Computed values

compound & space group & system & method & remark & result \\
\hline
splitting of Si(CH3)(OH)2–OSiH3 (a cluster mimicking low-k organosilica) at the Si–O bond by HCl under aqueous conditions & - & associative route in 1 M pre-associated etchant with 3 extra explicit solvent waters & ωB97M-V/SMD//B3LYP-D4 & this method missed its lab check & Gibbs free energy of the reactant complex relative to the separated reactants at 25 °C 10.1 kJ/mol; ΔG_TS1 vs. isolated reactants (Si–Cl bond making plus 2 H transfers, T = 25 °C) 83.5 kJ/mol; Gibbs free energy of the intermediate (adduct) relative to the separated reactants at 25 °C 82.6 kJ/mol; Gibbs free energy of the product complex relative to the separated reactants at 25 °C 51.9 kJ/mol \\
m-hafnium dioxide & - & substitutional chromium on the hafnium site, charge 0, spin 1, about C1 symmetry, nucleus: O with 3 Hf at 2.06 to 2.12 Å, 2.76 Å from the atom with the most spin & HSE06 & - & isotropic hyperfine parameter a for ¹⁷O -2.84 MHz; axial component of the ¹⁷O hyperfine tensor, (A∥ − A_iso)/2 -1.23 MHz; nuclear quadrupole coupling constant of ¹⁷O 2.11 MHz; EFG asymmetry parameter η 0.30; Voronoi atomic spin population ρ 0.010 electrons; site-projected net spin of s character (PAW sphere) 0.001 electrons \\
the gas-phase reaction GeCl3(StBu) → GeCl3(SH) + Me2C=CH2 & - & - & r2SCAN-D4//PBE0-D3(BJ) & not checked against measurements & ΔrH(298 K) 83.0 kJ/mol \\
amorphous TeO2 with one added Na atom & - & charge +1, Fermi level at the gap centre, ⟨lowest-energy site⟩ averaged over the simulation cells & PBEsol on r2SCAN geometries & not checked against measurements; a learned potential made the glass & solution energy referenced to bulk Na -2.28 eV; solution energy relative to a free Na atom -3.43 eV \\
Ge-Ge bond cleavage in GeH(OH)2-GeH3 (a cluster model of germanium) by OH⁻ in aqueous solution & - & associative attack at 1 molar etchant, with 3 more water molecules included explicitly & PBE0-D3(BJ)/SMD//B3LYP-D4 & this method missed its lab check & Gibbs free energy of the product complex relative to the separated reactants at 25 °C 6.0 kJ/mol \\
surface reaction N2H4(ads) + Cl(ads) → NH2NH(ads) + HCl(ads) on N-terminated ε-TaN(10-11) & - & - & harmonic transition-state theory on optB88-vdW//rev-vdW-DF2 & the same calculation in rev-vdW-DF2 missed its lab check on barriers; probably too high; only an estimate, as no saddle converged; a reactant or product has no intact minimum & log10 k_fwd (s⁻¹ per site, unit coverages) at 200 °C -3.6; log10 k_fwd (s⁻¹ per site, unit coverages) at 300 °C -0.3; log10 k_fwd (s⁻¹ per site, unit coverages) at 400 °C 2.1 \\
Mo(321) with adsorbed MoF5 & - & - & detailed balance with unit sticking on r2SCAN+rVV10//rev-vdW-DF2 & the same calculation in rev-vdW-DF2 missed its lab check on binding energies; some starts fell apart, so it may be short-lived & common logarithm of the desorption rate coefficient k_des in s⁻¹ at 200 °C -36.4; common logarithm of the desorption rate coefficient k_des in s⁻¹ at 300 °C -26.9; common logarithm of the desorption rate coefficient k_des in s⁻¹ at 400 °C -20.2 \\
Cl⁻ + SnCl(AsH3)⁺ ion-pair channel of gas-phase SnCl2(AsH3) under electron impact & - & - & B2GP-PLYP-D3(BJ)//ωB97X-D3(BJ) & not checked against measurements & 0 K thermochemical threshold energy 6.81 eV \\
bare (110) face of tungsten & - & reaction C6H13S* → C6H13* + S* at a full inhibitor layer of hexanethiol (bound by HexSH → C6H13S* + ½ H2; 6.1 per nm²), 1.48 nm² of surface per supercell & r2SCAN+rVV10 & the reference surface relaxed to a lower form & Bader charge of the reacting W atom at the transition state 0.20 e; Bader charge of the reacting C atom at the transition state -0.18 e; Bader charge of the reacting S atom at the transition state -0.83 e \\
β-trisilicon tetranitride & P63/m, No. 176 & substitutional sulfur on the nitrogen site, net charge +1, on the nitrogen lattice site with 3 N–Si bonds of 1.73 Å & r2SCAN & such values missed their lab check & initial-state N 1s BE shift vs. the perfect crystal (avg. of 5 atoms, 2.9 Å from defect center) 0.66 eV; initial-state N 1s BE shift vs. the perfect crystal (avg. of 6 atoms, 3.0 Å from defect center) 0.67 eV \\
acetylacetone (enol) adsorbed on α-cristobalite SiO2(101) with 4.9 Si-CH3 per nm² & - & 0.61 intact molecules per nm² & r2SCAN+rVV10 & at best metastable, as a reacted form is lower in r2SCAN+rVV10 & net QTAIM charge of the adsorbate 0.00 e; ΔE_vac on adsorption -0.45 eV \\
clean Si-Co-Si trilayer-terminated CoSi2(111) & - & surface Si atom (bonded to 4 Co and 2 Si, and to Ta of the adsorbate; 1.5 Å below the adsorbate-free surface's top heavy atom) beside reacted TaCl5 (split into Cl3Ta (on Co and Si), Cl (on Si) and Cl (on Co and Si)), surface coverage 0.91 nm⁻² & r2SCAN ΔSCF on r2SCAN+rVV10 geometries & its lab check passed, but had no case like this; other products may be lower & Si 2p3/2 core-level binding energy relative to EF (calibrated against one experimental peak) 99.29 eV; Si 2p3/2 relative binding energy (substrate line set to zero) -0.10 eV; Si 2p3/2 initial-state shift vs. the substrate line -0.09 eV; ΔBE_final(Si 2p3/2) vs. substrate peak -0.01 eV \\
(001)Si/Si4O5N2 structure & - & Si atom (bonded to 3 O at 1.58 to 1.74 Å and 1 N at 1.69 Å; 1.8 Å from the defect's centre; 1.6 Å into the amorphous Si4O5N2 from the interface) at an N vacancy (charge +1; 3.0 Å into the amorphous Si4O5N2 from the interface) in a stack & PBEsol ΔSCF on HSE06 geometries & atoms' shifts narrowly missed their lab check; one small model of the interface; atoms move off their sites; the frozen core made Si's shifts 12% too large in test molecules & Si 2p core-level shift relative to the same atom in the defect-free structure 1.41 eV; Si 2p core-level shift in the initial-state approximation, with respect to the same atom in the absence of the defect 1.39 eV; Si 2p ΔBE, final-state part (with defect minus without, same atom) 0.02 eV \\
the gas-phase reaction Ir(hfac)(CO)2 → Ir(hfac)(CO) + CO & - & hfac: hexafluoroacetylacetonato & ωB97M(2)//PBE0-D3(BJ) & not checked against measurements & bond strength as the dissociation enthalpy at T = 298 K 293.8 kJ/mol \\
the reaction AlH3(N(CH3)3)* → AlH3* + N(CH3)3* on Al/Sc-terminated Al3Sc(111) precovered with 16.4 Al per nm² & - & 1.16 nm² cell & harmonic transition-state theory on r2SCAN+rVV10//rev-vdW-DF2 & the same calculation in rev-vdW-DF2 missed its lab check on clean surfaces' barriers; the surface itself rearranges; the layer rearranges into a lower form than its reference; only an estimate, as no saddle converged; may be too fast, as any rise to the separated fragments isn't counted & log₁₀ of the forward rate constant kf (s⁻¹) at 200 °C 6.0; log₁₀ of the forward rate constant kf (s⁻¹) at 300 °C 7.3; log₁₀ of the forward rate constant kf (s⁻¹) at 400 °C 8.3; log10 of the fraction of gas-phase collisions with the surface that lead to reaction at 300 °C -0.1 \\
an isolated pair of neutral Cr and Zr atoms & - & lowest electronic state found, head-on collision, by centre-of-mass energy & scalar-relativistic LDA & not checked against measurements & distance of closest approach at 1000 eV 0.580 Å; distance of closest approach at 3000 eV 0.4011 Å \\